Calculated properties

r²SCAN with semicore states run on amorphous InGaZnO4, O atom (bonded to 1 In, 1 Ga and 1 Zn at 1.93 to 2.07 Å), defect-free, quenched sample 5 (remark: such values missed their lab check; a learned potential made the glass; the sign means little, as η is near 1) finished: quadrupole coupling C_Q of ¹⁷O = 3.11 MHz
LAK on r²SCAN geometries run on amorphous In-Ga-Zn oxide (In:Ga:Zn = 4:1:1), O atom (bonded to 3 In and 1 Ga at 2.03 to 2.39 Å), defect-free, quenched sample 4 (remark: such values missed their lab check; a learned potential made the glass) finished: quadrupole coupling C_Q of ¹⁷O = 1.41 MHz
LAK on r²SCAN geometries run on amorphous In-Ga-Zn-O (In:Ga:Zn = 1:1:2), O atom (bonded to 1 In, 1 Ga and 1 Zn; 3.25 Å from the defect) at an O vacancy (charge +2; the missing O was bonded to 1 In, 1 Ga and 2 Zn; nearest metals Zn at 2.4 Å, In at 2.5 Å, Zn at 2.7 Å, Zn at 2.9 Å and Ga at 3.0 Å) (remark: such values missed their lab check; a learned potential made the glass; includes a lasting rearrangement of the glass) finished: quadrupole coupling C_Q of ¹⁷O = 4.07 MHz
r²SCAN with semicore states run on amorphous In-Ga-O with In:Ga = 1:1, O atom (bonded to 1 In and 2 Ga at 1.86 to 2.15 Å), quenched sample no. 3, free of defects (remark: such values missed their lab check; a learned potential made the glass) finished: quadrupole coupling C_Q of ¹⁷O = 4.85 MHz
LAK on r²SCAN geometries run on amorphous In-Zn-O with In:Zn = 1:2, O atom (bonded to 1 In and 3 Zn at 1.93 to 2.27 Å), quenched sample no. 2, free of defects (remark: such values missed their lab check; a learned potential made the glass) finished: quadrupole coupling C_Q of ¹⁷O = 2.11 MHz
LAK on r²SCAN geometries run on amorphous In-Ga-Zn-O (In:Ga:Zn = 1:4:1), O atom (bonded to 1 In and 2 Ga; 3.70 Å from the defect) at an O vacancy (charge +2; the missing O was bonded to 2 In and 1 Ga; nearest metals Ga at 2.2 Å, In at 2.5 Å, In at 2.6 Å, Ga at 3.1 Å and In at 3.4 Å) (remark: such values missed their lab check; a learned potential made the glass) finished: quadrupole coupling C_Q of ¹⁷O = 6.08 MHz
r2SCAN run on amorphous In-Ga-Zn-O (In:Ga:Zn = 3:1:2), O atom (bonded to 2 In and 2 Zn; 3.18 Å from the defect) at an O vacancy holding one H (charge -1; as H on metal; the missing O was bonded to 3 In and 1 Zn; nearest metals Zn at 1.7 Å, In at 2.1 Å, In at 2.4 Å, In at 2.5 Å and In at 3.5 Å) (remark: such values missed their lab check; a learned potential made the glass; it may ionize in a larger cell; metals trap two of the electrons, and in HSE06 such forms are almost never as stable as charge +1; the sign means little, as η is near 1) finished: quadrupole coupling C_Q of ¹⁷O = 1.56 MHz, field-gradient asymmetry η = 0.96
r²SCAN with semicore states run on amorphous In-Ga-Zn-O (In:Ga:Zn = 1:3:2), O atom (bonded to 2 Ga and 1 Zn at 1.81 to 2.07 Å) (the lower in coupling of 2 such), quenched sample no. 7, free of defects (remark: such values missed their lab check; a learned potential made the glass) finished: quadrupole coupling C_Q of ¹⁷O = 3.95 MHz
HSE06 on r²SCAN geometries run on amorphous In-Zn-O with In:Zn = 1:3, O atom (bonded to 2 In and 2 Zn at 1.98 to 2.25 Å), quenched sample no. 1, free of defects (remark: such values missed their lab check; a learned potential made the glass) finished: quadrupole coupling C_Q of ¹⁷O = 1.76 MHz
LAK on r²SCAN geometries run on amorphous In-Zn oxide (In:Zn = 1:5), O atom (bonded to 1 In and 3 Zn; 3.01 Å from the defect) at an O vacancy holding one H (charge +1; as H on metal; the missing O was bonded to 4 Zn; nearest metals Zn at 1.8 Å, Zn at 1.8 Å, Zn at 2.4 Å, Zn at 2.9 Å and Zn at 3.1 Å) (remark: such values missed their lab check; a learned potential made the glass) finished: quadrupole coupling C_Q of ¹⁷O = -2.77 MHz
HSE06 on r²SCAN geometries run on amorphous-phase Ga₂O₃, O atom (bonded to 4 Ga; 3.73 Å from the defect) at interstitial H (charge +1; as a hydroxyl; nearest metals Ga at 2.2 Å, Ga at 2.3 Å, Ga at 2.6 Å, Ga at 2.9 Å and Ga at 2.9 Å) (remark: such values missed their lab check; a learned potential made the glass; includes a lasting rearrangement of the glass; the sign means little, as η is near 1) finished: quadrupole coupling C_Q of ¹⁷O = -1.30 MHz
HSE06 on r²SCAN geometries run on amorphous In-Ga-Zn-O (In:Ga:Zn = 10:1:1), O atom (bonded to 4 In; 2.49 Å from the defect) at an O vacancy (charge +2; the missing O was bonded to 3 In; nearest metals In at 2.1 Å, In at 2.3 Å, In at 2.5 Å, In at 2.9 Å and In at 3.4 Å) (remark: such values missed their lab check; a learned potential made the glass; the sign means little, as η is near 1) finished: quadrupole coupling C_Q of ¹⁷O = -1.29 MHz
HSE06 on r²SCAN geometries run on amorphous In-Ga-Zn-O (In:Ga:Zn = 5:1:6), O atom (bonded to 2 In and 2 Zn; 3.76 Å from the defect) at interstitial H (charge +1; as a hydroxyl; nearest metals Zn at 2.6 Å, In at 2.7 Å, In at 2.7 Å, In at 2.9 Å and Zn at 2.9 Å) (remark: such values missed their lab check; a learned potential made the glass) finished: quadrupole coupling C_Q of ¹⁷O = 2.78 MHz
r2SCAN run on amorphous In-Ga oxide (In:Ga = 3:1), O atom (bonded to 2 In and 2 Ga; 3.31 Å from the defect) at interstitial H (charge -1; as H on metal; nearest metals In at 1.8 Å, In at 2.0 Å, Ga at 3.3 Å, Ga at 3.4 Å and Ga at 3.5 Å) (remark: such values missed their lab check; a learned potential made the glass; usually not the lowest form at this charge; includes a lasting rearrangement of the glass) finished: quadrupole coupling C_Q of ¹⁷O = 3.41 MHz, field-gradient asymmetry η = 0.75
HSE06 on r²SCAN geometries run on amorphous In-Ga-Zn-O (In:Ga:Zn = 2:1:1), O atom (bonded to 2 In and 2 Zn; 3.34 Å from the defect) at interstitial H (charge -1; as a hydroxyl; nearest metals In at 2.5 Å, In at 2.7 Å, Zn at 2.8 Å, Zn at 2.8 Å and In at 2.9 Å) (remark: such values missed their lab check; a learned potential made the glass; the structure isn't a minimum in HSE06; metals trap two of the electrons, and in HSE06 such forms are almost never as stable as charge +1; includes a lasting rearrangement of the glass) finished: quadrupole coupling C_Q of ¹⁷O = 3.25 MHz